{"formula": "zinc-blende-structure ZnS(110), clean", "case": "etch step Br2(g) → Br (on 1 S) + Br (on 2 Zn) (Br2 breaking its Br-Br bond), A = 1.22 nm² per surface cell", "xc": "transition-state theory on rev-vdW-DF2//r2SCAN+rVV10", "remark": "not checked against measurements; a lower path may exist", "log10 of the rate per vacant site in s⁻¹ for barrier crossing from the gas phase, 1 Torr and 600 °C": 4.0, "common logarithm of the elementary-step rate constant in s⁻¹ at 25 °C, referenced to the adsorbed state": 5.6, "common logarithm of the elementary-step rate constant in s⁻¹ at 250 °C, referenced to the adsorbed state": 8.7, "common logarithm of the elementary-step rate constant in s⁻¹ at 600 °C, referenced to the adsorbed state": 10.3}
{"formula": "NTa", "sg": "P-6m2", "case": "bound Br–vacancy pair, with the vacancy on the N site,, 6 Ta and 8 N around Br, counting N vacancy formation relative to pure N, Br supplied by HBr with loss of H2", "xc": "PBEsol on rescaled r2SCAN geometries", "remark": "not checked against measurements", "E_sol (no ZPE) [eV]": 8.43, "solution energy with zero-point vibrational energy (ZPVE) evaluated at the r2SCAN level [eV]": 8.47}
{"formula": "transition state for acid hydrolysis of the Hf-O bond of HfF3-OHf(OH)3 (a HfO2 cluster model) by H3O⁺ in water", "case": "3 further explicit waters, etchant at 1 mol/L, hydrolysis; at this point: Hf-O breaks", "xc": "B3LYP-D4/C-PCM", "Hf(central)–O(leaving) bond length [angstrom]": 3.056, "imaginary frequency (absolute value) [1/cm]": 111}
{"formula": "alpha-AlF3 (01-12), 6-fold coordinated site", "case": "reaction Al(Me2amd)3* → Al vacancy + Al(Me2amd)3(g) (Me2amd = N,N'-dimethylacetamidinate) at a top Al atom (originally bonded to 6 F), A = 1.92 nm² per surface cell", "xc": "rev-vdW-DF2//r2SCAN+rVV10", "remark": "not checked against measurements; a state may be metastable", "energy cost of releasing the etch product from the surface into the gas phase [eV]": 3.69}
{"formula": "gaseous AlH3(SMe2)", "case": "name: (dimethyl sulfide)trihydridoaluminium", "xc": "G0W0@ωB97X-D3(BJ)//ωB97X-D3(BJ)", "negative of the energy of occupied level 1 relative to vacuum, counted from the highest, degenerate levels grouped [eV]": 10.3}
{"formula": "amorphous In2O3", "case": "O atom (bonded to 3 In; 2.64 Å from the defect) at an O vacancy holding one H (charge -1; as H on metal; the missing O was bonded to 3 In; nearest metals In at 1.7 Å, In at 1.9 Å, In at 2.2 Å, In at 3.3 Å and In at 3.7 Å)", "xc": "r2SCAN", "remark": "not checked against measurements; a learned potential made the glass; the structure isn't a minimum in HSE06; it may ionize in a larger cell; metals trap two of the electrons, and in HSE06 such forms are almost never as stable as charge +1; without the cell's charged background, about 0.2 eV higher per unit of positive charge; with the core hole its sign may differ", "initial-state chemical shift of the O 1s binding energy from its mean in the defect-free film [eV]": -0.40, "initial-state chemical shift of the O 1s XPS binding energy from the same atom's defect-free value [eV]": -0.17}
{"formula": "precursor complex for gas-phase protolysis, WO2Cl2 + (CH3)3CNH2 → WO2((CH3)3CNH)Cl + HCl", "case": "spin singlet", "xc": "ωB97X-D3(BJ)", "d(H–Cl) for the bond formed by the reaction [angstrom]": 2.53, "H–Cl Mayer BO (bond made in the reaction)": 0.02}
{"formula": "reaction Ni(acac)2* → Ni(CH3C(O)CHC(CH2)O)(acac)* + H* on Ni/Si-terminated NiSi(111) precovered with 5.2 Cl per nm²", "case": "1.54 nm² cell, acac: acetylacetonate", "xc": "rev-vdW-DF2", "remark": "this method missed its lab check on clean surfaces' barriers; the layer rearranges into a higher form than its reference, and a lower one may exist; the search may have missed a lower arrangement of the layer; it binds differently on the clean surface", "transition-state energy relative to that on the clean surface, both referenced to the gas phase [eV]": 2.06}